Computed values

DFT-PBEsol run on MgYAg2 [P63/mmc], on the lattice of MgYCu2 finished: electronic DOS in a window of about ±0.2 eV centered on the Fermi energy = 0.660 states/eV per atom
r2SCAN+SOC run on Ti₅Sn [#65] (remark: doubtful: the average over energy may be far from the value at the Fermi level itself, and can even change the other way) finished: electronic DOS in a window of about ±0.2 eV centered on the Fermi energy = 1.058 states/eV per atom